At the PBEsol level, Ca2Ni3CuGaSi (space group P3m1) shows an elastic constant C33 of 105.5 GPa, an elastic constant C44 of 20.27 GPa, a Poisson's ratio (Hill average) of 0.278, a longitudinal speed of sound in a polycrystal of 5.082 km/s, a transverse speed of sound in a polycrystal of 2.820 km/s and an elastic Debye temperature of 362.4 K.
According to HSE06, Ti2MnRh2AuGa2 (space group P-4m2) has an elastic constant C33 of 253.7 GPa, an elastic constant C44 of 112.0 GPa, a Poisson's ratio (Hill average) of 0.333, a longitudinal speed of sound in a polycrystal of 5.412 km/s, a transverse speed of sound in a polycrystal of 2.707 km/s and an elastic Debye temperature of 374.0 K.
According to PBEsol, FeIn3 (space group P42/mnm) has an elastic constant C33 of 117.5 GPa, an elastic constant C44 of 63.39 GPa, a Poisson's ratio (Hill average) of 0.260, a longitudinal speed of sound in a polycrystal of 4.372 km/s, a transverse speed of sound in a polycrystal of 2.491 km/s and an elastic Debye temperature of 301.7 K.
At the GFN1-xTB (tight binding) level, WNb2S6 (space group P-6m2) (remark: doubtful: it relaxed to a cell whose proportions differ from the given one's by over 8%) shows an elastic constant C33 of 119.2 GPa, an elastic constant C44 of 4.47 GPa and a Poisson's ratio (Hill average) of 0.349.
According to LDA, Sc5Co4Sn (space group P4/mmm) has an elastic constant C33 of 201.5 GPa, an elastic constant C44 of 46.79 GPa, a largest spin moment on one atom of 0.000 μB, a Poisson's ratio (Hill average) of 0.313, a longitudinal speed of sound in a polycrystal of 5.548 km/s and a transverse speed of sound in a polycrystal of 2.895 km/s.
According to r2SCAN, AgSc2CSn (space group P4/mmm) has an elastic constant C33 of 176.9 GPa, an elastic constant C44 of 48.36 GPa, a Poisson's ratio (Hill average) of 0.260, a longitudinal speed of sound in a polycrystal of 5.477 km/s, a transverse speed of sound in a polycrystal of 3.120 km/s and an elastic Debye temperature of 393.4 K.
At the PBEsol level, TaMo2C2 (space group R-3m) shows an elastic constant C33 of 508.5 GPa, an elastic constant C44 of 86.30 GPa, a Poisson's ratio (Hill average) of 0.312, a longitudinal speed of sound in a polycrystal of 6.541 km/s, a transverse speed of sound in a polycrystal of 3.418 km/s and an elastic Debye temperature of 500.8 K.
According to PBEsol, CdSnCl6 (space group P312) has an elastic constant C33 of 58.87 GPa, an elastic constant C44 of 14.23 GPa, a Poisson's ratio (Hill average) of 0.312, a longitudinal speed of sound in a polycrystal of 3.700 km/s, a transverse speed of sound in a polycrystal of 1.935 km/s and an elastic Debye temperature of 222.8 K.
According to r2SCAN, Ti2Ni4ZnAl (space group P-3m1) has an elastic constant C33 of 269.1 GPa, an elastic constant C44 of 38.59 GPa, a Poisson's ratio (Hill average) of 0.352, a longitudinal speed of sound in a polycrystal of 5.996 km/s, a transverse speed of sound in a polycrystal of 2.865 km/s and an elastic Debye temperature of 407.9 K.
According to HSE06, Sr2LaTaO6 (space group R-3) (on the lattice of Ba2LaTaO6) has an elastic constant C33 of 178.7 GPa, an elastic constant C44 of 49.93 GPa, a Poisson's ratio (Hill average) of 0.271, a longitudinal speed of sound in a polycrystal of 5.310 km/s, a transverse speed of sound in a polycrystal of 2.974 km/s and an elastic Debye temperature of 390.5 K.
According to r2SCAN, Mo8Ru (space group I4/mmm) has an elastic constant C33 of 464.4 GPa, an elastic constant C44 of 101.2 GPa, a Poisson's ratio (Hill average) of 0.315, a longitudinal speed of sound in a polycrystal of 6.430 km/s, a transverse speed of sound in a polycrystal of 3.344 km/s and an elastic Debye temperature of 447.3 K.
At the BLYP level, NbAg2 (space group P6/mmm) (remark: doubtful) shows an elastic constant C33 of 307.8 GPa.
According to HSEsol, Pd5PbGe (space group P4/mmm) has an elastic constant C33 of 243.2 GPa, an elastic constant C44 of 70.72 GPa, a Poisson's ratio (Hill average) of 0.336, a longitudinal speed of sound in a polycrystal of 4.583 km/s, a transverse speed of sound in a polycrystal of 2.280 km/s and an elastic Debye temperature of 302.4 K.
At the BEEF-vdW level, In2AlP2As (space group I4/mmm) shows an elastic constant C33 of 134.4 GPa, an elastic constant C44 of 23.06 GPa, a Poisson's ratio (Hill average) of 0.299, a longitudinal speed of sound in a polycrystal of 4.644 km/s, a transverse speed of sound in a polycrystal of 2.488 km/s and an elastic Debye temperature of 301.6 K.
At the PBEsol level, Pt5AgP (space group P4/mmm) shows an elastic constant C33 of 325.2 GPa, an elastic constant C44 of 58.07 GPa, a Poisson's ratio (Hill average) of 0.376, a longitudinal speed of sound in a polycrystal of 4.314 km/s, a transverse speed of sound in a polycrystal of 1.921 km/s and an elastic Debye temperature of 260.4 K.
According to HSE06, ScPt5As (space group P4/mmm) has an elastic constant C33 of 325.9 GPa, an elastic constant C44 of 79.82 GPa, a Poisson's ratio (Hill average) of 0.323, a longitudinal speed of sound in a polycrystal of 4.498 km/s, a transverse speed of sound in a polycrystal of 2.298 km/s and an elastic Debye temperature of 303.8 K.
According to HSE06, CsK2Cl3 (space group P-3m1) has an elastic constant C33 of 22.62 GPa, an elastic constant C44 of 11.71 GPa, a Poisson's ratio (Hill average) of 0.270, a longitudinal speed of sound in a polycrystal of 3.252 km/s, a transverse speed of sound in a polycrystal of 1.826 km/s and an elastic Debye temperature of 184.0 K.
According to BEEF-vdW, BeHgZn2S4 (space group R3m) has an elastic constant C33 of 141.2 GPa, an elastic constant C44 of 25.11 GPa, a Poisson's ratio (Hill average) of 0.312, a longitudinal speed of sound in a polycrystal of 4.613 km/s, a transverse speed of sound in a polycrystal of 2.410 km/s and an elastic Debye temperature of 293.3 K.
According to r2SCAN, KLaCl4 (space group P4/mmm) (on the lattice of KLaBr4) has an elastic constant C33 of 20.13 GPa, an elastic constant C44 of 3.22 GPa and a Poisson's ratio (Hill average) of 0.239.
According to PBEsol, TaAg8 (space group I4/mmm) has an elastic constant C33 of 150.7 GPa, an elastic constant C44 of 69.31 GPa, a Poisson's ratio (Hill average) of 0.383, a longitudinal speed of sound in a polycrystal of 3.889 km/s, a transverse speed of sound in a polycrystal of 1.692 km/s and an elastic Debye temperature of 222.3 K.
At the PBEsol level, Li2SnF6 (space group R3) shows an elastic constant C33 of 54.95 GPa, an elastic constant C44 of 16.69 GPa, a Poisson's ratio (Hill average) of 0.253, a longitudinal speed of sound in a polycrystal of 4.032 km/s, a transverse speed of sound in a polycrystal of 2.319 km/s and an elastic Debye temperature of 334.9 K.
According to PBEsol, Sc2MoO6 (space group I-42m) has an elastic constant C33 of 256.9 GPa, an elastic constant C44 of 51.96 GPa, a Poisson's ratio (Hill average) of 0.344, a longitudinal speed of sound in a polycrystal of 7.289 km/s, a transverse speed of sound in a polycrystal of 3.554 km/s and an elastic Debye temperature of 519.0 K.
According to HSE06, Al2S3 (space group I41md) (on the lattice of Al2Se3) has an elastic constant C33 of 45.72 GPa, an elastic constant C44 of 19.62 GPa, a Poisson's ratio (Hill average) of 0.144, a longitudinal speed of sound in a polycrystal of 5.211 km/s, a transverse speed of sound in a polycrystal of 3.361 km/s and an elastic Debye temperature of 362.3 K.
At the PBEsol level, Ca2MgZnN (space group P4/mmm) shows an elastic constant C33 of 114.9 GPa, an elastic constant C44 of 41.99 GPa, a Poisson's ratio (Hill average) of 0.223, a longitudinal speed of sound in a polycrystal of 5.951 km/s, a transverse speed of sound in a polycrystal of 3.551 km/s and an elastic Debye temperature of 431.4 K.